Computed values

[r2SCAN+rVV10] rock salt Al0.75Sc0.25N with C on 4.17% of the anion sites and O on 4.17% of the anion sites, fully relaxed, single Al36Sc12C2N44O2 SQS: effective coordination number of carbon = 5.8, mean bond length of carbon atoms = 2.078 Å, effective coordination number of oxygen = 5.0, mean bond length of oxygen atoms = 2.110 Å